First-principles data

At the DFT (LDA) level, tetragonal (P42/nmc) Hf0.5Zr0.5O2 with Ga on 12.5% of the cation sites and Ta on 12.5% of the cation sites (stress-free, one quasi-random Hf12Zr12Ga4Ta4O64 cell) (remark: the same calculation in r2SCAN+rVV10 missed its lab check) shows a relative energy with respect to the ferroelectric Pca2_1 phase of -12.0 meV per formula unit.
At the DD-PBE0 level, F occupying the oxygen site in a-Ga₂O₃ (3-fold O site, pre-defect bonds to Ga of 1.90/1.90/1.98 Å) (remark: a learned potential made the glass; not checked against measurements; one site in one model) shows an energy of reaction of ½F₂ with the oxygen vacancy of charge 0 to give a filled site of charge +1 (Fermi level at the bottom of the conduction band, negative if energetically favourable) of -3.31 eV and an energy of reaction of ½F₂ with the oxygen vacancy of charge +2 to give a filled site of charge +1 (Fermi level at the bottom of the conduction band, negative if energetically favourable) of -5.63 eV.
According to LAK on r2SCAN geometries, a Ga atom (neighbours O at 1.81, 1.83, 1.87 and 1.90 Å; nearest metal Zn at 3.05 Å; 4.19 Å from the defect) at an O vacancy (charge +1; the missing O was bonded to 2 Ga and 1 Zn; nearest metals Ga at 1.6 Å, Zn at 2.6 Å, Ga at 2.7 Å, Ga at 3.1 Å and Zn at 3.2 Å) in amorphous Ga-Zn-O with Ga:Zn = 1:1 (remark: not checked against measurements; a learned potential made the glass; the isotropic part lacks core polarization; this form is never the stable one in HSE06) has an a_iso for ⁶⁹Ga of 91.0 MHz, a smallest-magnitude principal value of the ⁶⁹Ga hyperfine tensor of 86.0 MHz, an intermediate-magnitude ⁶⁹Ga A-tensor principal component of 87.0 MHz and a ⁶⁹Ga hyperfine principal value (largest in magnitude) of 101 MHz.
According to LAK on r2SCAN geometries, an In atom (bonded to 6 O at 2.08 to 2.46 Å) in a-InGaZnO (In:Ga:Zn = 5:1:6) (undefected host, quenched structure no. 4) (remark: such values missed their lab check, which had only other elements; a learned potential made the glass) has a nuclear quadrupole interaction constant C_Q(¹¹⁵In) of -162 MHz.
At the r2SCAN+rVV10 level, in-plane Mo_Se + V_Se pair in a suspended 2H-MoSe₂ monolayer (remark: such values missed their lab check) shows a (+/0) thermodynamic transition level above the valence band edge of 0.24 eV, a (+/0) thermodynamic transition level below the conduction band edge of 1.33 eV, a (+1/0) charge transition level relative to the vacuum level of -5.34 eV, a (0/−) thermodynamic transition level above the valence band edge of 1.23 eV, a (0/−) thermodynamic transition level below the conduction band edge of 0.34 eV and a (0/-1) charge transition level relative to the vacuum level of -4.35 eV.
At the r2SCAN+rVV10 level, the reaction Ru(EtCp)2 → C14H17Ru* + H* (by C-H scission; Ru(EtCp)2 = bis(ethylcyclopentadienyl)ruthenium) at a full inhibitor layer of pyrrole (bound by pyrrole → C4H4N* + ½ H2; 4.0 per nm²), less one molecule per cell, on bare Cu(111) (1.48 nm² cell) shows a length of the reacting C–H bond in the transition-state structure of 1.74 Å, a length of the reacting H–Cu bond in the transition-state structure of 1.58 Å and a length of the reacting C–Cu bond in the transition-state structure of 2.09 Å.
According to rev-vdW-DF2//r2SCAN+rVV10, the reaction pyrrole → NC4H4* + H* (by N-H scission) on clean (110) surface of molybdenum (1.12 nm² of surface per supercell) (remark: r2SCAN+rVV10 missed its lab check on barriers) has an Ea from the adsorbed state of 0.90 eV and a ΔE‡ relative to the separated reactants of -1.35 eV.
At the r2SCAN with semicore states level, an O atom (bonded to 2 In and 2 Zn at 1.98 to 2.18 Å) in amorphous In-Zn oxide (In:Zn = 1:1) (defect-free, quenched sample 3) (remark: such values missed their lab check; a learned potential made the glass) shows an electric quadrupole coupling constant C_Q of the O-17 nucleus of 3.56 MHz.
According to PBEsol on HSE06 geometries, a F atom occupying an O lattice site (FO) in rutile (titanium(IV) oxide) (charge 0, spin 1/2, about Cs symmetry, nucleus: Ti with 6 O at 1.92 to 2.00 Å, 3.5 Å from the atom with the most spin) has a ∫(ρ↑ − ρ↓) dV over the atom's Voronoi cell of 0.032 electrons.
According to ωB97M-V//ωB97X-D3(BJ), the gas-phase dissociative ionization e⁻ + TeH(NMe2) → TeH⁺ + NMe2 + 2 e⁻ (remark: not checked against measurements) has a thermochemical threshold Eth(0 K) of 10.68 eV.
According to LAK on r2SCAN geometries, ZnO (P63mc) with Sr on 6.25% of the Zn sites (2.6×10²¹ cm⁻³) (periodic array of neutral dopants, at the undoped r2SCAN lattice, no spin-orbit coupling) (remark: not checked against measurements) has a root-mean-square matrix element for electron scattering by dopants, multiplied by the cell volume, at wavevector transfer 0.60 Å⁻¹ and 1.05 eV from the band edge of 61 eV Å³.
According to r2SCAN+rVV10, a shorted capacitor of wurtzite ZnO (0001) between Au(111) electrodes (8 cation planes thick, fcc Au strained to fit the film, abrupt single-domain model) (remark: not checked against measurements; an electrode reconstructed; carriers spilled into the film in r2SCAN+rVV10, so barriers and fields reflect a pinned band edge, not the interface) has a P⊥ (E = 0, mid-film structure, vs. layered hexagonal) of 83.1 μC/cm2 and a dielectric displacement at the film centre of 81.7 μC/cm2.
According to B2GP-PLYP-D3(BJ)//ωB97X-D3(BJ), the gas-phase dissociative ionization e⁻ + c-C4H8 → C4H7⁺ (SMILES [CH]1CCC1) + H + 2 e⁻ (parent molecule: cyclobutane) (remark: this method's mean absolute error is over its lab check's limit) has a thermochemical threshold Eth(0 K) of 11.01 eV.
At the rev-vdW-DF2 level, CHCHCHCC adsorbed on Ni/Si-terminated NiSi(111) precovered with 13.0 Si per nm² (1.16 nm² cell) shows a shortest C-Si distance (adsorbate C, surface Si) of 1.82 Å, a longest intra-adsorbate C-C bond length of 1.42 Å and a maximum C-H bond length within the adsorbate of 1.10 Å.
At the TASK level, an interfacial Si dangling bond with two Si and one Ge neighbours at SiO₂ on Si₀.₇₅Ge₀.₂₅(110) coherently strained to Si (z = 0.9 Å into Si₀.₇₅Ge₀.₂₅, with z = 0 at interface 2) (remark: one site in one model; shallow levels aren't counted) shows a lowest-energy charge state with the Fermi level at the Si₀.₇₅Ge₀.₂₅ valence band edge of 0.00 e and a lowest-energy charge state with the Fermi level at the Si₀.₇₅Ge₀.₂₅ CBM of -1 e.
At the HSE06-D3(BJ)//r2SCAN+rVV10 level, the reaction Ni(PMe3)2* + 2 Cl* → Ni vacancy + NiCl2(PMe3)2(g) at a top Ni atom (originally bonded to 5 Cl) on (101̄4) surface of NiCl₂ (periodic surface cell, 1.44 nm² in area) (remark: not checked against measurements; another spin state is close in energy) shows a desorption energy of the etching product of 1.95 eV.